[HSE06] K2PbSnAs2 (potassium lead tin arsenide) (space group No. 156): calculated smallest direct gap = 0.710 eV
[vdW-DF] Ag3H2F (space group No. 139): calculated smallest direct gap = 1.071 eV
[HISS] ordered IrPTe0.75S0.25 (space group No. 146), (0001)-plane biaxial strain: -3%: calculated smallest direct gap = 2.653 eV, energy relative to the unstrained cell = 35.35 meV/atom, mean in-plane stress, positive in tension = -11.39 GPa
[rMS-RPBEl] ZnPbP2 (zinc lead phosphide) (space group No. 122), in the ZnSnP2 lattice: calculated smallest direct gap = 0.189 eV